Calculated properties

α-GeTe [R3m], Mg on Ge's site / r2SCAN+rVV10 with HSE06 band edges (remark: this method missed its lab check) / only stable charge 0.00 e
bare TiN(100), surface Ti atom (bonded to 5 N, and to O of the adsorbate; level with the adsorbate-free surface's top heavy atom; one of 2 alike) beside reacted HCOOH (split into CHO2 (on Ti) and H (on N)), coverage 0.86 per nm² / PBEsol ΔSCF on r2SCAN+rVV10 geometries (remark: its lab check passed, but had no case like this; other products may be lower) / core-level Ti 2p3/2 binding-energy shift (relative to the substrate's own line) 0.20 eV
monoclinic HfO2, N_i center, total magnetization (μB): 1 for q = -2, 0 for q = -3 / HISS (remark: one charge is never the lowest (negative U); the same atoms are lower as another defect; the carrier changes its orbital on the way; such barriers missed their lab check, and real ones can be far lower) / classical capture barrier from the configuration-coordinate curves (electron capture at charge -2) 0.22 eV / Marcus capture barrier (electron capture at charge -2) 0.10 eV
tetragonal Hf3Si2 [#127] / rev-vdW-DF2 / volume 18 Å³/atom
Rh(CH2CHCH2)3 + BH3 → RhH(CH2CHCH2)2 + BH2CH2CHCH2 (gas-phase ligand exchange) / r2SCAN-D4//ωB97X-D3(BJ) (remark: not checked against measurements; a lower saddle may exist) / transition-state enthalpy at 298 K (relative to the separated reactants, singlet path, step 2 of 2) -32.1 kJ/mol
NH2- and NH-covered beta-phase Si3N4(0001) (6.0 and 6.0 per nm², respectively), C atom (in C2H7AlN; bonded to 3 H and C) of the adsorbed product of the step N-AlEt2* + NH3 → N-AlEt(NH2)* + C2H6 (earlier: AlEt3 monomer binds at N-H and loses Et as C2H6), adsorbed at an areal density of 0.67/nm² / PBEsol ΔSCF on r2SCAN+rVV10 geometries (remark: its lab check passed, but had no case like this; the product may have lower forms) / core-level C 1s binding energy (from the vacuum level of the adsorbate-free surface, calibrated to one measured line) 289.02 eV
HF-adsorbed fluorinated m-ZrO2(-111) (rearranged, with surface F, 4.5 HF/nm²), 1.33 nm² surface cell / rev-vdW-DF2//r2SCAN+rVV10 (remark: a rebuilt layer, which a real surface needn't reach) / shift of the vacuum level from the unmodified surface (against the potential deep in the slab) -0.25 eV
Cl at the Σ5 (310)[001] symmetric tilt grain boundary in fcc Ir, one solute atom per 0.94 nm² / r2SCAN (remark: not checked against measurements) / free-surface segregation energy from a substitutional site in bulk Ir (negative if bound) (solute left where the cleavage finds it) -6.34 eV
cubic Ge [#227], substitutional Bi on the Ge site at the (111) intrinsic stacking fault, net charge 0, dopant plus its carrier, as at high doping levels / PBEsol on rescaled r2SCAN geometries (VASP) (remark: not checked against measurements) / segregation energy (on the site nearest the fault plane, negative if bound) -0.077 eV
aqueous-phase reaction of H2O with Ge(GeH3)3-GeH3 (Ge cluster model) that breaks the Ge-Ge bond, direct pathway with no adduct intermediate, in pure water, 3 extra water molecules treated explicitly / r2SCAN-D4/SMD//B3LYP-D4 (remark: this method missed its lab check; rough, as its top isn't a saddle; ωB97M-V's barriers for Ge and SiGe are far above those from measured etch rates) / Gibbs energy barrier at 25 °C (largest rise from the reactants or any minimum reached first) 183.1 kJ/mol / log10 of the Eyring rate per bond in s⁻¹ (25 °C, in pure water) -19.3
untwisted (0°) bilayer of PtS2 atop HfS2 with the bottom-to-top stacking sequence AbC BcA, stacking listed bottom to top, anions in uppercase, layers strained to a common in-plane lattice constant / rev-vdW-DF2 (remark: not checked against measurements; sensitive to the choice of valence shells) / energy relative to AbC AbC stacking 29.16 meV per unit cell / interlayer spacing between the facing atomic planes 3.026 Å
elementary step CH3CH(CH3)NC(CH3)N* + * → CH3C(CH3)NC(CH3)N* + H* on Cu(111) / harmonic transition-state theory on optB88-vdW//rev-vdW-DF2 (remark: the same calculation in rev-vdW-DF2 missed its lab check on barriers) / log10 of the forward rate constant in s⁻¹ (200 °C) 4.4 / log10 of the forward rate constant in s⁻¹ (300 °C) 6.0 / log10 of the forward rate constant in s⁻¹ (400 °C) 7.1 / log10 of the backward rate constant in s⁻¹ (300 °C, per site at unit coverages) 7.4
the reactant complex of the gas-phase oxidative addition Ru(chd)(CO)2 + HCl → RuH(chd)Cl(CO)2, singlet; chd: 1,3-cyclohexadiene / PBE0-D3(BJ)//ωB97X-D3(BJ) (remark: not checked against measurements) / enthalpy at 298 K relative to the separated reactants -38.8 kJ/mol
amorphous Al2O3 with 7.2 OH per nm², etch step *Al + *OH + HF(g) + HF(g) → *Al-F + HF(g) + H2O(g) (HF turning OH into H2O, with a second HF as the proton's relay), 1.11 nm² cell / transition-state theory on rev-vdW-DF2//r2SCAN+rVV10 (remark: not checked against measurements; one patch of a glass that a learned potential made; other bonds change too; the products lie above the transition state; the surface is metastable, as it has a lower form) / log10 of the rate constant of crossing the barrier in s⁻¹ (from the adsorbed state, 25 °C) 6.1 / log10 of the rate constant of crossing the barrier in s⁻¹ (from the adsorbed state, 250 °C) 9.0 / log10 of the rate constant of crossing the barrier in s⁻¹ (from the adsorbed state, 600 °C) 10.5
an extra Rh atom in amorphous TaC, relaxed from the largest voids, mean over sites / RPBE on r2SCAN geometries (remark: not checked against measurements; a learned potential made the glass; the glass settled further at some sites) / solution energy (against bulk Rh) -0.91 eV
Si/Ti-terminated (131) surface of C54-type TiSi2 containing one W-on-Ti point defect 4.6 Å deep, lattice constants ordered a < b < c / rev-vdW-DF2 / height of W above the clean surface's top atoms -4.60 Å / displacement of W from the lattice site 0.01 Å / distance from W to the nearest Si 2.55 Å / Bader charge of W 0.08 e / largest displacement of a host atom 0.05 Å
gas-phase reaction Al(CH3CH(CH2)CH3)2Cl → Al(CH3CH(CH2)CH3)2 + Cl / r2SCAN-D4//PBE0-D3(BJ) (remark: not checked against measurements) / reaction enthalpy at 298 K 507.3 kJ/mol
AlN(0001), with NH2 on three in four of the top Al atoms and NH3 on the rest, tricarbonyl(cycloheptatriene)molybdenum adsorbed, 1.00 nm² cell / rev-vdW-DF2//r2SCAN+rVV10 (remark: not checked against measurements; the polar slab has an unscreened field) / molecular adsorption energy (negative if bound) -0.60 eV
gas-phase dissociation Zr(MeCp)Me → ZrMe + MeCp / PBE0-D3(BJ)//ωB97X-D3(BJ) (remark: not checked against measurements; a ground state's spin is unsure) / bond dissociation energy at 0 K 4.56 eV
a-InGaZnO4 with OH coverage of 6.9 nm⁻², C atom (bonded to 3 H and N; one of 8 alike) of intact adsorbed Hf(NMe2)4, adsorbed at an areal density of 0.86/nm² / r2SCAN ΔSCF on r2SCAN+rVV10 geometries (remark: not checked against measurements; one small patch, and a learned potential made the glass; the surface is metastable, as it has a lower form) / core-level C 1s binding-energy shift (relative to C bonded to 3 H and N in gaseous Hf(NMe2)4) -0.43 eV / initial-state part of the C 1s shift (relative to C bonded to 3 H and N in gaseous Hf(NMe2)4) 0.38 eV / final-state (screening) part of the C 1s shift (relative to C bonded to 3 H and N in gaseous Hf(NMe2)4) -0.81 eV
cation-vacancy-compensated O-doped zinc blende AlN (O on 6.25% of anion sites, vacancies on 2.08% of cation sites), fully relaxed Al47N45O3 supercell / HSE06 on r2SCAN+rVV10 geometries (remark: not checked against measurements) / highest filled level relative to the wurtzite phase's (aligned at the anions) 0.09 eV / lowest empty level relative to the wurtzite phase's (aligned at the anions) -1.08 eV
bare W(110), reaction Hf(NEtMe)4 → Hf(NEtMe)3* + NEtMe* (Hf(NEtMe)4 = tetrakis(ethylmethylamido)hafnium) at a full inhibitor layer of acetic acid (bound by AcOH → C2H3O2* + ½ H2; 7.4 per nm²), 1.48 nm² cell / rev-vdW-DF2//r2SCAN+rVV10 (remark: not checked against measurements; a surface atom is drawn up, over an unknown barrier; from a constrained structure, not a true saddle; the inhibitors move aside, over an unknown barrier) / transition-state energy (relative to the separated reactants) 6.79 eV / activation barrier (from the adsorbed state) 7.36 eV / shift of the transition-state energy by the inhibitor (inhibited less uninhibited surface, each at its best site) 9.49 eV
B-for-Si substitution at the CSL interface of tetragonal MoSi2(110) and TiN(111) (Ti-terminated), solute coverage 1 atom per 0.71 nm², 4:9 coincidence cell, 0.1° rotation, TiN strained 0.9% and 0.6% / r2SCAN (remark: this method missed its lab check; an idealized interface, with no sites tried inside the TiN; the conductor would break within itself first) / Rice-Wang change in the work of separation per solute atom (negative if embrittling) (solute on the TiN fracture surface) 1.15 eV / change in the work of separation per area (solute on the TiN fracture surface) 0.26 J/m²
the reaction Ru(dmpd)2* → Ru(CH3C(CH)CHC(CH2)CH3)(dmpd)* + H* on Ru(0001) precovered with 3.8 NH per nm², 1.59 nm² cell, dmpd: 2,4-dimethylpentadienyl / optB88-vdW//rev-vdW-DF2 (remark: the same calculation in rev-vdW-DF2 missed its lab check on clean surfaces' barriers; the barrier may be too low, as DFT didn't follow the whole path; any barrier to entering the layer is left out) / energy of the transition state relative to the gas-phase reactant -0.04 eV
bare CoSi2(111), ending in a Si-Co-Si trilayer, surface Si atom (bonded to 3 Co and 3 Si; level with the surface's top heavy atom; one of 9 alike) / r2SCAN ΔSCF on r2SCAN+rVV10 geometries (remark: its lab check passed, but had no case like this) / core-level Si 2p3/2 binding energy (from the Fermi level, calibrated to one measured line) 98.54 eV / core-level Si 2p3/2 binding-energy shift (relative to the substrate's own line) -0.85 eV / initial-state part of the Si 2p3/2 shift (relative to the substrate's own line) -0.51 eV / final-state (screening) part of the Si 2p3/2 shift (relative to the substrate's own line) -0.34 eV
amorphous In-Ga-Zn oxide (In:Ga:Zn = 1:3:2), Ga atom (bonded to 4 O; 3.47 Å from the defect) at an O vacancy holding two H (charge 0; as two H on metals; the missing O was bonded to 2 In, 1 Ga and 1 Zn; nearest metals In at 1.6 Å, Ga at 1.8 Å, Zn at 2.7 Å, In at 3.3 Å and Ga at 3.8 Å) / LAK on r2SCAN geometries (remark: such values missed their lab check; a learned potential made the glass; the structure isn't a minimum in HSE06; includes a lasting rearrangement of the glass; the sign means little, as η is near 1) / quadrupole coupling C_Q of ⁷¹Ga -11.2 MHz
wurtzite GaN, Ru_Ga center, total magnetization (μB): 0 for q = +1, 1 for q = 0 / HSE06 (remark: such energies were too low in their lab check) / vertical emission energy if radiative (electron capture at charge +1) 0.14 eV / vertical photoionization energy (electron release from charge 0) 1.45 eV / vertical emission energy if radiative (hole capture at charge 0) 1.76 eV / vertical photoionization energy (hole release from charge +1) 3.07 eV
H2S adsorption on NH2- and H-covered Si(100)-2×1, one NH2 and one H per dimer, all NH2 on the same side of the row, 0.85 intact molecules per nm² / RPA+rSE@PBEsol//r2SCAN+rVV10 (remark: not checked against measurements) / adsorption energy (negative if bound) -0.31 eV
w-GaN:In with In at 33.3% of cation sites, (0001) film, in-plane biaxial strain +1%, a single quasi-random Ga32In16N48 configuration / LDA (remark: not checked against measurements) / lattice constant a 3.301 Å / lattice constant c 5.280 Å
(Sr + Ta)-doped rutile TiO2 (8-f.u. cell, Ti sites substituted with 1 Sr and 2 Ta), lowest-energy configuration found, relaxed to zero stress, space group Cm, parent rutile axes with a ≤ b / PBEsol on r2SCAN+rVV10 geometries (remark: not checked against measurements) / mean Born effective charge of Ti along a 5.05 e / mean Born effective charge of Ti along b 5.05 e / mean Born effective charge of Ti along c 6.15 e / mean Born effective charge of Ta along a 6.50 e / mean Born effective charge of Ta along b 6.50 e / mean Born effective charge of Ta along c 8.08 e
C at the asymmetric 35.4° grain boundary (1 -4 1)/(-11 -4 5) (Σ27) in L12 Al3Sc, lowest arrangement found, 1.88 solute atoms per nm² / RPBE (remark: not checked against measurements) / segregation energy from its most stable site in bulk Al3Sc (negative if bound) (mean per solute atom) -0.88 eV
tetragonal BaTiO3 [P4mm], K on Ba's site, with the pure elements as reservoirs / r2SCAN with HSE06 band edges (remark: the perfect host is probably unstable at 0 K; not checked against measurements) / formation energy with Fermi level in mid gap 3.54 eV / most stable charge with Fermi level in mid gap -1 e